[r2SCAN+rVV10] bilayer Mn2SbTe2: normal stiffness = 56.7 GPa/nm, shear stiffness = 14.1 GPa/nm, gap between the layers' outermost nuclei = 3.05 Å